First-principles data

[r2SCAN+rVV10 on rev-vdW-DF2 geometries] (111) face of bare copper, ordered monolayer of the thiol C18H38S (R-SH → RS* + ½ H2, R = octadecyl) (remark: not checked against measurements; without the metal adatoms that real thiolates bind; a small difference, which magnifies errors): incremental reaction energy per added molecule (3.64 → 4.55 nm⁻², negative if exothermic) = -2.4 eV, incremental reaction energy per added molecule (4.55 → 5.21 nm⁻², negative if exothermic) = -3.3 eV
[rev-vdW-DF2] silanol-terminated alpha-quartz SiO2(0001) (9.7 OH nm⁻², all geminal), ordered monolayer of the silanetriol C12H25F3O3Si (O-H* + R-Si(OH)3 → O-Si(OH)2R* + H2O, R = 12,12,12-trifluorododecyl) (remark: not checked against measurements; the silanes aren't cross-linked; a small difference, which magnifies errors; at one density or more, includes a rearrangement of the surface): incremental reaction energy per added molecule (3.25 → 4.87 nm⁻², negative if exothermic) = -1.2 eV
[optB88-vdW//r2SCAN+rVV10] amorphous Si3N4 with 4.3 NH2 and 4.3 NH per nm², inhibitor layer of trichloro(propyl)silane (bound by Si(nPr)Cl3 + H* → SiC3H7Cl2* + HCl), 1.16 nm² cell (remark: r2SCAN+rVV10 missed its lab check on layers' densities and losses; one patch of a glass that a learned potential made; sensitive to the site; the slab has a lower form): reaction energy per added molecule from 0 to 0.9 per nm² = -0.70 eV, reaction energy per added molecule from 0.9 to 1.7 per nm² = -0.45 eV, reaction energy per added molecule from 1.7 to 2.6 per nm² = -0.09 eV, reaction energy per added molecule from 2.6 to 3.4 per nm² = 0.50 eV
[r2SCAN+rVV10] a-HfO2 with a surface OH coverage of 6.7 per nm², inhibitor layer of bis(dimethylamino)dimethylsilane (bound by SiMe2(NMe2)2 + H* → SiC4H12N* + C2H7N), cell footprint 1.19 nm² (remark: this method missed its lab check on layers' densities and losses; one patch of a glass that a learned potential made; sensitive to the site): reaction energy per added molecule from 0 to 0.8 per nm² = -1.39 eV
[HSE06-D3(BJ)//r2SCAN+rVV10] a-Al2O3 with a surface OH coverage of 7.2 per nm², inhibitor layer of pyrrole (bound by pyrrole + OH* → C4H4N* + H2O), cell footprint 1.11 nm² (remark: r2SCAN+rVV10 missed its lab check on layers' densities and losses; one patch of a glass that a learned potential made; sensitive to the site; the slab has a lower form; this layer may not form): reaction energy per added molecule from 0 to 0.9 per nm² = -0.05 eV, reaction energy per added molecule from 0.9 to 1.8 per nm² = 0.07 eV, reaction energy per added molecule from 1.8 to 2.7 per nm² = 0.12 eV, reaction energy per added molecule from 2.7 to 3.6 per nm² = 0.81 eV
[optB88-vdW on rev-vdW-DF2 geometries] (110) face of bare tungsten, ordered monolayer of the amine C10H6F17N (R-NH2 → RNH2*, R = 1H,1H,2H,2H-perfluorodecyl) (remark: not checked against measurements; a small difference, which magnifies errors): incremental reaction energy per added molecule (2.36 → 2.83 nm⁻², negative if exothermic) = -3.0 eV, incremental reaction energy per added molecule (2.83 → 3.54 nm⁻², negative if exothermic) = -1.8 eV
[optB88-vdW//r2SCAN+rVV10] bare molybdenum(110), inhibitor layer of methanesulfonic acid (bound by MeSO3H → CH3SO3* + ½ H2), cell footprint 1.54 nm² (remark: r2SCAN+rVV10 missed its lab check on layers' densities and losses): reaction energy per added molecule from 3.9 to 4.6 per nm² = -2.40 eV, reaction energy per added molecule from 4.6 to 5.2 per nm² = -2.00 eV, reaction energy per added molecule from 5.2 to 5.9 per nm² = -1.50 eV, reaction energy per added molecule from 5.9 to 6.5 per nm² = 1.15 eV
[r2SCAN+rVV10] bare (100) face of TiN, inhibitor layer of (dimethylamino)trimethylsilane (bound by SiMe3(NMe2) → SiC5H14N* + ½ H2), cell footprint 1.78 nm² (remark: this method missed its lab check on layers' densities and losses; its electronic state is in doubt; this layer may not form): reaction energy per added molecule from 0 to 0.6 per nm² = -0.99 eV, reaction energy per added molecule from 0.6 to 1.1 per nm² = -1.11 eV, reaction energy per added molecule from 1.1 to 1.7 per nm² = -0.98 eV, reaction energy per added molecule from 1.7 to 2.2 per nm² = -0.88 eV, reaction energy per added molecule from 2.2 to 2.8 per nm² = 1.55 eV